Simulation summary

At the DFT (r2SCAN) level, an O atom (neighbours Ga at 1.87 Å (which has 4 O), Ga at 2.12 Å (5 O), In at 2.16 Å (4 O), In at 2.38 Å (5 O); 2.46 Å from the defect) at interstitial H (charge -1; as H on metal; nearest metals In at 1.9 Å, In at 2.0 Å, Ga at 2.7 Å, In at 3.2 Å and In at 3.2 Å) in a-InGaO (In:Ga = 3:1) (remark: such values missed their lab check; a learned potential made the glass; usually not the lowest form at this charge; includes a lasting rearrangement of the glass; the sign means little, as η is near 1) shows a ¹⁷O quadrupole coupling constant (C_Q) of 2.62 MHz and an EFG asymmetry parameter η of 0.91. At the LAK on r2SCAN geometries level, an O atom (bonded to 4 In; 2.52 Å from the defect) at interstitial H (charge -1; as H on metal; nearest metals Ga at 1.6 Å, In at 2.1 Å, In at 2.6 Å, In at 3.2 Å and In at 3.5 Å) in a-InGaO (In:Ga = 2:1) (remark: such values missed their lab check; a learned potential made the glass; usually not the lowest form at this charge) shows a ¹⁷O quadrupole coupling constant (C_Q) of -2.28 MHz. According to DFT (r2SCAN), an O atom (bonded to 1 In and 3 Zn; 3.02 Å from the defect) at an O vacancy (charge 0; the missing O was bonded to 2 In and 1 Zn; nearest metals Zn at 1.6 Å, In at 1.7 Å, In at 1.8 Å, In at 3.3 Å and Zn at 3.6 Å) in amorphous In-Zn oxide (In:Zn = 1:2) (remark: such values missed their lab check; a learned potential made the glass; the sign means little, as η is near 1) has a ¹⁷O quadrupole coupling constant (C_Q) of -2.36 MHz and an EFG asymmetry parameter η of 0.90. At the HSE06 on r2SCAN geometries level, an O atom (bonded to 1 Ga and 3 Zn; to 1 Ga and 2 Zn without the defect; 2.44 Å from the defect) at an O vacancy with one H 4.1 Å away (charge +1; as H on metal; the missing O was bonded to 2 Ga and 1 Zn; the metals nearest to the vacant site are Zn at 2.0 Å, Ga at 2.5 Å, Ga at 3.3 Å, In at 3.6 Å and In at 3.7 Å) in amorphous InGaZnO4 of low density (4.75 g/cm³) (remark: such values missed their lab check; a learned potential made the glass; includes a lasting rearrangement of the glass) shows a ¹⁷O quadrupole coupling constant (C_Q) of 3.23 MHz. At the HSE06 on r2SCAN geometries level, an O atom (bonded to 2 In, 1 Ga and 1 Zn; 3.15 Å from the defect) at an O vacancy (charge 0; the missing O was bonded to 2 In and 2 Ga; nearest metals Ga at 1.7 Å, Ga at 1.8 Å, In at 2.0 Å, In at 2.4 Å and In at 3.5 Å) in amorphous In-Ga-Zn-O (In:Ga:Zn = 3:2:1) (remark: such values missed their lab check; a learned potential made the glass; includes a lasting rearrangement of the glass) shows a ¹⁷O quadrupole coupling constant (C_Q) of 2.79 MHz. At the HSE06 on r2SCAN geometries level, an O atom (bonded to 2 In, 1 Ga and 1 Zn; 3.54 Å from the defect) at interstitial H (charge +1; as a hydroxyl; nearest metals Ga at 2.2 Å, Zn at 2.4 Å, Ga at 2.7 Å, In at 2.8 Å and In at 2.9 Å) in amorphous In-Ga-Zn-O (In:Ga:Zn = 1:4:1) (remark: such values missed their lab check; a learned potential made the glass; the sign means little, as η is near 1) shows a ¹⁷O quadrupole coupling constant (C_Q) of 2.72 MHz. According to DFT (r2SCAN), an O atom (bonded to 1 Ga and 3 Zn; 2.89 Å from the defect) at interstitial H (charge -1; as H on metal; nearest metals Zn at 1.6 Å, Zn at 1.7 Å, Zn at 2.5 Å, Zn at 3.0 Å and Ga at 3.0 Å) in amorphous Ga-Zn oxide (Ga:Zn = 1:5) (remark: such values missed their lab check; a learned potential made the glass; usually not the lowest form at this charge; includes a lasting rearrangement of the glass) has a ¹⁷O quadrupole coupling constant (C_Q) of 3.76 MHz and an EFG asymmetry parameter η of 0.23. According to HSE06 on r2SCAN geometries, an O atom (bonded to 1 Ga and 2 Zn; 3.10 Å from the defect) at an O vacancy (charge +2; the missing O was bonded to 1 Ga and 2 Zn; nearest metals Zn at 1.9 Å, Ga at 2.4 Å, Zn at 2.4 Å, Ga at 2.7 Å and Zn at 2.8 Å) in a-GaZnO (Ga:Zn = 1:1) (remark: such values missed their lab check; a learned potential made the glass; the sign means little, as η is near 1) has a ¹⁷O quadrupole coupling constant (C_Q) of 3.39 MHz. According to HSE06 on r2SCAN geometries, an O atom (bonded to 1 In and 3 Zn; 3.56 Å from the defect) at interstitial H (charge -1; as H on metal; nearest metals Ga at 1.6 Å, Zn at 2.2 Å, Zn at 2.6 Å, Ga at 3.1 Å and Ga at 3.2 Å) in amorphous In-Ga-Zn-O (In:Ga:Zn = 1:2:1) (remark: such values missed their lab check; a learned potential made the glass; usually not the lowest form at this charge; includes a lasting rearrangement of the glass) has a ¹⁷O quadrupole coupling constant (C_Q) of -2.21 MHz. According to HSE06 on r2SCAN geometries, an O atom (bonded to 2 In, 1 Ga and 1 Zn; 3.77 Å from the defect) at interstitial H (charge +1; as a hydroxyl; nearest metals Zn at 2.2 Å, Zn at 2.4 Å, Zn at 2.4 Å, Zn at 2.5 Å and Zn at 3.2 Å) in amorphous In-Ga-Zn-O (In:Ga:Zn = 2:1:3) (remark: such values missed their lab check; a learned potential made the glass; includes a lasting rearrangement of the glass) has a ¹⁷O quadrupole coupling constant (C_Q) of -3.70 MHz. According to LAK on r2SCAN geometries, an O atom (bonded to 4 In; 2.67 Å from the defect) at interstitial H (charge -1; as H on metal; nearest metals Zn at 1.7 Å, In at 1.9 Å, In at 2.7 Å, In at 3.1 Å and In at 3.2 Å) in a-InZnO (In:Zn = 2:1) (remark: such values missed their lab check; a learned potential made the glass; usually not the lowest form at this charge) has a ¹⁷O quadrupole coupling constant (C_Q) of -2.35 MHz. At the DFT (r2SCAN) level, an O atom (bonded to 3 In; to 4 In without the defect; 3.59 Å from the defect) at interstitial H (charge -1; as a hydroxyl; nearest metals In at 2.6 Å, In at 2.7 Å, In at 2.7 Å, In at 3.0 Å and In at 3.1 Å) in amorphous In-Zn oxide (In:Zn = 5:1) (remark: such values missed their lab check; a learned potential made the glass; it may ionize in a larger cell; metals trap two of the electrons, and in HSE06 such forms are almost never as stable as charge +1; includes a lasting rearrangement of the glass) shows a ¹⁷O quadrupole coupling constant (C_Q) of 5.25 MHz and an EFG asymmetry parameter η of 0.27. At the HSE06 on r2SCAN geometries level, an O atom (bonded to 2 In, 1 Ga and 1 Zn; to 2 In and 1 Ga without the defect; 3.21 Å from the defect) at interstitial H (charge +1; as a hydroxyl; nearest metals Ga at 2.4 Å, Ga at 2.5 Å, Ga at 2.5 Å, Zn at 2.6 Å and In at 3.1 Å) in amorphous In-Ga-Zn-O (In:Ga:Zn = 1:3:2) (remark: such values missed their lab check; a learned potential made the glass) shows a ¹⁷O quadrupole coupling constant (C_Q) of 3.68 MHz. At the LAK on r2SCAN geometries level, an O atom (bonded to 2 In, 1 Ga and 1 Zn; 3.08 Å from the defect) at an O vacancy with one H 3.7 Å away (charge -1; as H on metal; the missing O was bonded to 4 In; the metals nearest to the vacant site are Ga at 1.7 Å, In at 1.7 Å, In at 1.8 Å, In at 3.2 Å and Zn at 3.6 Å) in amorphous In-Ga-Zn-O (In:Ga:Zn = 4:1:1) (remark: such values missed their lab check; a learned potential made the glass; it may ionize in a larger cell; metals trap two of the electrons, and in HSE06 such forms are almost never as stable as charge +1; the sign means little, as η is near 1) shows a ¹⁷O quadrupole coupling constant (C_Q) of 1.18 MHz. At the LAK on r2SCAN geometries level, an O atom (bonded to 4 Zn; 3.06 Å from the defect) (the lower in coupling of 2 such) at an O vacancy holding one H (charge -1; as H on metal; the missing O was bonded to 2 In and 2 Zn; nearest metals Zn at 1.8 Å, Zn at 2.0 Å, In at 2.3 Å, In at 2.7 Å and Zn at 3.4 Å) in a-InZnO (In:Zn = 1:5) (remark: such values missed their lab check; a learned potential made the glass; it may ionize in a larger cell; metals trap two of the electrons, and in HSE06 such forms are almost never as stable as charge +1) shows a ¹⁷O quadrupole coupling constant (C_Q) of -2.09 MHz. According to LAK on r2SCAN geometries, an O atom (bonded to 1 In and 2 Ga; 3.59 Å from the defect) at interstitial H (charge -1; as a hydroxyl; nearest metals Ga at 2.2 Å, Ga at 2.3 Å, In at 2.7 Å, Ga at 3.3 Å and Ga at 3.6 Å) in a-InGaO (In:Ga = 1:5) (remark: such values missed their lab check; a learned potential made the glass; the structure isn't a minimum in HSE06; it may ionize in a larger cell; metals trap two of the electrons, and in HSE06 such forms are almost never as stable as charge +1) has a ¹⁷O quadrupole coupling constant (C_Q) of 4.93 MHz. At the DFT (r2SCAN) level, an O atom (bonded to 2 In and 1 Ga at 1.94 to 2.09 Å) in amorphous In-Ga-Zn oxide (In:Ga:Zn = 3:1:1) (defect-free, quenched sample 8) (remark: such values missed their lab check; a learned potential made the glass) shows a ¹⁷O quadrupole coupling constant (C_Q) of 3.78 MHz and an EFG asymmetry parameter η of 0.54. At the LAK on r2SCAN geometries level, an O atom (bonded to 4 In; 3.00 Å from the defect) at an O vacancy holding two H (charge +2; as one H on metal and a hydroxyl; the missing O was bonded to 4 In; nearest metals In at 2.1 Å, In at 2.1 Å, In at 2.4 Å, In at 2.6 Å and In at 3.5 Å) in amorphous In$_{2}$O$_{3}$ (a-In$_{2}$O$_{3}$) (remark: such values missed their lab check; a learned potential made the glass) shows a ¹⁷O quadrupole coupling constant (C_Q) of 1.08 MHz. At the DFT (r2SCAN) level, an O atom (bonded to 2 Ga and 1 Zn; 3.27 Å from the defect) at interstitial H (charge -1; as a hydroxyl; nearest metals Ga at 2.4 Å, Ga at 2.5 Å, Zn at 2.8 Å, Ga at 2.8 Å and Zn at 3.3 Å) in amorphous Ga-Zn oxide (Ga:Zn = 1:2) (remark: such values missed their lab check; a learned potential made the glass; it may ionize in a larger cell; metals trap two of the electrons, and in HSE06 such forms are almost never as stable as charge +1; includes a lasting rearrangement of the glass) shows a ¹⁷O quadrupole coupling constant (C_Q) of 4.55 MHz and an EFG asymmetry parameter η of 0.72. According to HSE06 on r2SCAN geometries, an O atom (bonded to 2 In and 1 Ga; to 3 In and 1 Ga without the defect; 2.50 Å from the defect) at an O vacancy holding one H (charge -1; as H on metal; the missing O was bonded to 3 In and 1 Zn; nearest metals Zn at 1.7 Å, In at 1.9 Å, In at 2.0 Å, In at 2.4 Å and Ga at 3.7 Å) in amorphous In-Ga-Zn-O (In:Ga:Zn = 2:1:1) (remark: such values missed their lab check; a learned potential made the glass; it may ionize in a larger cell; metals trap two of the electrons, and in HSE06 such forms are almost never as stable as charge +1) has a ¹⁷O quadrupole coupling constant (C_Q) of 5.01 MHz. At the LAK on r2SCAN geometries level, an O atom (bonded to 2 In, 1 Ga and 1 Zn; to 3 In and 1 Ga without the defect; 3.30 Å from the defect) at an O vacancy with one H 3.2 Å away (charge -1; as H on metal; the missing O was bonded to 1 In, 1 Ga and 2 Zn; the metals nearest to the vacant site are Ga at 1.5 Å, In at 1.9 Å, Zn at 2.2 Å, In at 3.0 Å and In at 3.6 Å) in amorphous In-Ga-Zn-O (In:Ga:Zn = 2:1:2) (remark: such values missed their lab check; a learned potential made the glass; metals trap two of the electrons, and in HSE06 such forms are almost never as stable as charge +1) shows a ¹⁷O quadrupole coupling constant (C_Q) of 3.65 MHz. At the DFT (r2SCAN) level, an O atom (bonded to 2 In and 1 Ga at 1.82 to 2.14 Å) in amorphous In-Ga-Zn-O (In:Ga:Zn = 10:1:1) (defect-free, melt-quenched sample 5) (remark: such values missed their lab check; a learned potential made the glass) shows a ¹⁷O quadrupole coupling constant (C_Q) of 3.42 MHz and an EFG asymmetry parameter η of 0.51. According to DFT (r2SCAN), an O atom (bonded to 1 In and 3 Zn; 3.37 Å from the defect) at an O vacancy (charge +2; the missing O was bonded to 2 In and 1 Zn; nearest metals In at 2.4 Å, In at 2.4 Å, Zn at 2.7 Å, Zn at 3.0 Å and Zn at 3.4 Å) in a-InZnO (In:Zn = 1:3) (remark: such values missed their lab check; a learned potential made the glass) has a ¹⁷O quadrupole coupling constant (C_Q) of 3.31 MHz and an EFG asymmetry parameter η of 0.40. According to HSE06 on r2SCAN geometries, an O atom (bonded to 2 Ga and 1 Zn; 2.94 Å from the defect) at an O vacancy (charge 0; the missing O was bonded to 2 Ga and 1 Zn; nearest metals Ga at 1.4 Å, Ga at 1.5 Å, Zn at 2.1 Å, Zn at 3.1 Å and Ga at 3.1 Å) in amorphous Ga-Zn oxide (Ga:Zn = 2:1) (remark: such values missed their lab check; a learned potential made the glass) has a ¹⁷O quadrupole coupling constant (C_Q) of 4.49 MHz. According to HSE06 on r2SCAN geometries, an O atom (bonded to 3 Ga; 3.98 Å from the defect) at an O vacancy holding two H (charge 0; as two H on metals; the missing O was bonded to 3 Ga; nearest metals Ga at 1.8 Å, Ga at 1.9 Å, Ga at 2.0 Å, Ga at 2.8 Å and Ga at 3.2 Å) in amorphous Ga$_{2}$O$_{3}$ (a-Ga$_{2}$O$_{3}$) (remark: such values missed their lab check; a learned potential made the glass) has a ¹⁷O quadrupole coupling constant (C_Q) of 4.69 MHz. At the HSE06 on r2SCAN geometries level, an O atom (bonded to 2 In and 2 Ga at 1.90 to 2.49 Å) in a-InGaO (In:Ga = 1:2) (defect-free, melt-quenched sample 6) (remark: such values missed their lab check; a learned potential made the glass) shows a ¹⁷O quadrupole coupling constant (C_Q) of -3.61 MHz. According to HSE06 on r2SCAN geometries, an O atom (bonded to 1 In and 3 Zn; 3.44 Å from the defect) at interstitial H (charge -1; as H on metal; nearest metals Zn at 1.7 Å, Zn at 1.7 Å, Ga at 2.9 Å, Zn at 3.1 Å and Ga at 3.4 Å) in amorphous In-Ga-Zn-O (In:Ga:Zn = 1:3:6) (remark: such values missed their lab check; a learned potential made the glass; usually not the lowest form at this charge; the sign means little, as η is near 1) has a ¹⁷O quadrupole coupling constant (C_Q) of -1.66 MHz.